DFT results

We ran GGA-PBEsol on L10 NiPd (remark: without LO-TO splitting) and found that its highest zone-center phonon frequency is 257 cm-1.
When W substituting for Cr (site 2 of 2) in MoCr3B4 (space group Amm2) (16.7% W) is calculated with GGA-PBEsol, the density of states within about 0.4 eV of the Fermi level is 0.607 states/eV per atom.
When a sheet of barium tin fluoride BaSnF4 is calculated with HSE06@PBE, the ionization energy is 6.23 eV.
We ran MACE-MPA-0 (machine-learned potential) on orthorhombic Si6C5Ge (space group No. 25) and found that its volume is 11.8 Å³/atom.
We ran PBE0 on monoclinic Mo4SSeTe6 (space group No. 6) and found that its calculated widest gap near the Fermi level is 1.554 eV and its calculated gap between filled and empty levels is 1.554 eV.
When a neutral Hf vacancy (V_Hf) (site 3 of 3) in monoclinic hafnium zirconium selenide Hf3ZrSe8 (space group No. 10) (24 atoms/cell) is calculated with HSE (remark: doubtful: the moment doesn't fit the electron count, so bands are partly filled on this k-mesh), the calculated gap between filled and empty levels is 0.000 eV, the net spin moment of the cell is 1.25 μB and the largest spin moment on one atom is 0.147 μB.
When the (100) surface of NbPSe (space group Immm) (3.4 Å film) is calculated with GGA-PBEsol, the mean distance to the nearest neighbour is 2.411 Å, the distance between the film's outermost nuclei is 2.986 Å and the shortest distance between two atoms is 2.286 Å.
When substitutional Al on the Sn site (Al_Sn) (site 1 of 3) in rhombohedral tin silicide Sn3Si5 (space group No. 160) (substitution level 1/12) is calculated with GGA-PBE, the lattice constant a is 4.157 Å, the lattice constant c is 41.08 Å, the mean distance from the doped site to its 4 nearest neighbours is 2.522 Å and the change in volume per atom is -1.261 %.
When substitutional Hg on the P site (Hg_P) in a sheet of MgP2SnS6 (substitution level 1/6) is calculated with r²SCAN, the calculated widest gap near the Fermi level is 1.567 eV and the calculated gap between filled and empty levels is 0.000 eV.
When a sheet of trigonal WSeTe (space group No. 164) (2 ML) is calculated with r2SCAN+D3(BJ), the cleavage energy is 0.48 J/m2.
When a neutral Al interstitial in InGa2Al3N6 (space group P3m1) (48-atom cell) is calculated with r2SCAN+D4, the net spin moment of the cell is 1 μB and the largest spin moment on one atom is 0.120 μB.
We ran GGA-PBEsol on the (0001) surface of hexagonal intermetallic WRh3 (space group No. 194) (6.6 Å thick film) (remark: doubtful: it includes the strain energy of another functional's geometry) and found that its surface energy is 2.96 J/m2.
We ran GGA-PBEsol on the (001) surface of tetragonal magnesium zinc oxide Mg2ZnO3 (space group No. 139) (19.0 Å thick film) and found that its calculated band gap is 2.19 eV.
When Cl substituting for Br in wurtzite AgBr (space group P63mc) (1 in 24) is calculated with r²SCAN, the lattice constant a is 4.439 Å, the lattice constant c is 7.100 Å, the mean distance from the doped site to its 4 nearest neighbours is 2.602 Å and the change in volume per atom is -0.554 %.
Experiment gives LiNbO3 (R3c) an electron affinity of 1.5 eV. We ran HSE06@PBE on the (11-20) surface of ferroelectric LiNbO3 (space group R3c) (10.3 Å film) and found that its electron affinity is 3.08 eV.
We ran GGA-PBE on FeAg (space group P4/mmm) and found that its calculated band gap is 0.00 eV.